r2SCAN+U predicts that CsAlVO(PO4)2·H2O (P21/c) has a magnitude of the Al quadrupole coupling constant of 2.17 MHz, a highest zero-field quadrupole resonance frequency of the Al nuclei of 0.619 MHz, a principal EFG component V_zz at the V site of 6.47 ×10²¹ V/m², an asymmetry parameter of the electric field gradient at V of 0.10, a magnitude of the V quadrupole coupling constant of 8.14 MHz and a highest zero-field quadrupole resonance frequency of the V nuclei of 1.74 MHz.

r2SCAN+U gives NiBa2F6 (Cmce) a magnitude of the Ni quadrupole coupling constant of 74.5 MHz and a highest zero-field quadrupole resonance frequency of the Ni nuclei of 37.3 MHz.

DFT-r2SCAN gives Hf3RuZn2 (P4/mmm) a magnitude of the Zn quadrupole coupling constant of 3.96 MHz and a highest zero-field quadrupole resonance frequency of the Zn nuclei of 1.19 MHz.

DFT-r2SCAN predicts that Ga2IrTi (Cmcm) has a magnitude of the Ga quadrupole coupling constant of 14.8 MHz and a highest zero-field quadrupole resonance frequency of the Ga nuclei of 7.48 MHz.

r2SCAN+U+rVV10 gives Co2BaCsBr8 (P-1) a magnitude of the Ba quadrupole coupling constant of 21.4 MHz, a highest zero-field quadrupole resonance frequency of the Ba nuclei of 11.0 MHz, a principal EFG component V_zz at the Co site of -3.21 ×10²¹ V/m², an asymmetry parameter of the electric field gradient at Co of 0.46, a magnitude of the Co quadrupole coupling constant of 32.6 MHz and a highest zero-field quadrupole resonance frequency of the Co nuclei of 6.84 MHz.

r2SCAN+rVV10 gives C12H16CoN2O6 (C2/c) a magnitude of the Co quadrupole coupling constant of 127 MHz and a highest zero-field quadrupole resonance frequency of the Co nuclei of 24.8 MHz.

r2SCAN+rVV10 predicts that RbNaTl2Cl4 (P2/m) has a magnitude of the Na quadrupole coupling constant of 0.537 MHz and a highest zero-field quadrupole resonance frequency of the Na nuclei of 0.289 MHz.

DFT-r2SCAN gives PdCoFe6 (R-3m) a magnitude of the Pd quadrupole coupling constant of 14.5 MHz and a highest zero-field quadrupole resonance frequency of the Pd nuclei of 4.34 MHz.

r2SCAN+rVV10 predicts that Bi3Zr2Hf (Cmcm) has a magnitude of the Zr quadrupole coupling constant of 11.9 MHz and a highest zero-field quadrupole resonance frequency of the Zr nuclei of 3.48 MHz.

DFT-r2SCAN gives ZnGeAs2 (R3m) a magnitude of the Ge quadrupole coupling constant of 36.6 MHz and a highest zero-field quadrupole resonance frequency of the Ge nuclei of 6.10 MHz.

DFT-r2SCAN gives In2BiCaO6 (R3) a magnitude of the Bi quadrupole coupling constant of 33.6 MHz and a highest zero-field quadrupole resonance frequency of the Bi nuclei of 5.59 MHz.

r2SCAN+U gives TiCr3La3BaO12 (Pmmm) a magnitude of the Ti quadrupole coupling constant of 9.18 MHz and a highest zero-field quadrupole resonance frequency of the Ti nuclei of 1.93 MHz.

r2SCAN+rVV10 gives Bi3CuNd5 (P63/mcm) a magnitude of the Bi quadrupole coupling constant of 99.9 MHz and a highest zero-field quadrupole resonance frequency of the Bi nuclei of 15.2 MHz.

DFT-r2SCAN gives Mg3RuRh2Sn3 (P-62m) a magnitude of the Ru quadrupole coupling constant of 104 MHz, a highest zero-field quadrupole resonance frequency of the Ru nuclei of 31.1 MHz, a principal EFG component V_zz at the Rh site of 3.01 ×10²¹ V/m², an asymmetry parameter of the electric field gradient at Rh of 0.00, a principal EFG component V_zz at the Sn site of 13.7 ×10²¹ V/m² and an asymmetry parameter of the electric field gradient at Sn of 0.89.

DFT-r2SCAN predicts that SrHfN2 (P4/nmm) has a magnitude of the Hf quadrupole coupling constant of 294 MHz and a highest zero-field quadrupole resonance frequency of the Hf nuclei of 63.0 MHz.

r2SCAN+rVV10 predicts that CsK2Cd2Cl7 (I4/mmm) has a magnitude of the K quadrupole coupling constant of 1.58 MHz, a highest zero-field quadrupole resonance frequency of the K nuclei of 0.789 MHz, a principal EFG component V_zz at the Cd site of -2.73 ×10²¹ V/m² and an asymmetry parameter of the electric field gradient at Cd of 0.00.

r2SCAN+rVV10 gives PuCsGeSe3 (P21/m) a magnitude of the Ge quadrupole coupling constant of 40.5 MHz and a highest zero-field quadrupole resonance frequency of the Ge nuclei of 6.71 MHz.

DFT-r2SCAN predicts that Al3Ni2V (P4/mmm) has a magnitude of the Ni quadrupole coupling constant of 6.06 MHz and a highest zero-field quadrupole resonance frequency of the Ni nuclei of 3.03 MHz.

r2SCAN+U+rVV10 predicts that Mn2LiRbBr6 (C2/c) has a magnitude of the Li quadrupole coupling constant of 0.042 MHz, a highest zero-field quadrupole resonance frequency of the Li nuclei of 0.023 MHz, a principal EFG component V_zz at the Mn site of 2.22 ×10²¹ V/m², an asymmetry parameter of the electric field gradient at Mn of 0.79, a magnitude of the Mn quadrupole coupling constant of 17.7 MHz and a highest zero-field quadrupole resonance frequency of the Mn nuclei of 4.84 MHz.

DFT-r2SCAN predicts that In2Zn2YLa (P-3m1) has a magnitude of the In quadrupole coupling constant of 124 MHz and a highest zero-field quadrupole resonance frequency of the In nuclei of 20.7 MHz.

DFT-r2SCAN predicts that Cu2PdZr3 (P4/mmm) has a magnitude of the Cu quadrupole coupling constant of 6.78 MHz and a highest zero-field quadrupole resonance frequency of the Cu nuclei of 3.39 MHz.

DFT-r2SCAN gives Sc2MgHf (P4/mmm) a magnitude of the Mg quadrupole coupling constant of 1.54 MHz, a highest zero-field quadrupole resonance frequency of the Mg nuclei of 0.462 MHz, a principal EFG component V_zz at the Hf site of 10.8 ×10²¹ V/m², an asymmetry parameter of the electric field gradient at Hf of 0.00, a magnitude of the Hf quadrupole coupling constant of 879 MHz and a highest zero-field quadrupole resonance frequency of the Hf nuclei of 188 MHz.

DFT-r2SCAN gives ZnPt2Co (Pmmm) a magnitude of the Zn quadrupole coupling constant of 6.19 MHz and a highest zero-field quadrupole resonance frequency of the Zn nuclei of 1.79 MHz.

DFT-r2SCAN predicts that IrNiTa4 (I422) has a magnitude of the Ni quadrupole coupling constant of 1.91 MHz and a highest zero-field quadrupole resonance frequency of the Ni nuclei of 0.954 MHz.

r2SCAN+rVV10 predicts that Y6Ge2Te3S (C2/m) has a magnitude of the S quadrupole coupling constant of 1.43 MHz and a highest zero-field quadrupole resonance frequency of the S nuclei of 0.817 MHz.

r2SCAN+rVV10 predicts that MgYRbBr6 (P-31c) has a magnitude of the Br quadrupole coupling constant of 73.4 MHz and a highest zero-field quadrupole resonance frequency of the Br nuclei of 37.4 MHz.

DFT-r2SCAN predicts that CaRu2SiAs (I4mm) has a magnitude of the Ru quadrupole coupling constant of 49.9 MHz, a highest zero-field quadrupole resonance frequency of the Ru nuclei of 13.8 MHz, a principal EFG component V_zz at the Si site of 4.54 ×10²¹ V/m², an asymmetry parameter of the electric field gradient at Si of 0.00, a principal EFG component V_zz at the As site of 5.75 ×10²¹ V/m² and an asymmetry parameter of the electric field gradient at As of 0.00.

DFT-r2SCAN predicts that InPdMg6 (P4/mmm) has a magnitude of the In quadrupole coupling constant of 67.3 MHz and a highest zero-field quadrupole resonance frequency of the In nuclei of 11.2 MHz.

DFT-r2SCAN gives Ga4Pt5Pd4 (I4/m) a magnitude of the Ga quadrupole coupling constant of 15.3 MHz and a highest zero-field quadrupole resonance frequency of the Ga nuclei of 7.79 MHz.

DFT-r2SCAN predicts that Ga2Ir3Ba (P6/mmm) has a magnitude of the Ga quadrupole coupling constant of 36.7 MHz and a highest zero-field quadrupole resonance frequency of the Ga nuclei of 18.3 MHz.

DFT-r2SCAN gives InNi2Dy4Ge4 (C2/m) a magnitude of the In quadrupole coupling constant of 154 MHz and a highest zero-field quadrupole resonance frequency of the In nuclei of 25.0 MHz.

DFT-r2SCAN gives AuCuCa (C2/m) a magnitude of the Cu quadrupole coupling constant of 16.7 MHz and a highest zero-field quadrupole resonance frequency of the Cu nuclei of 8.36 MHz.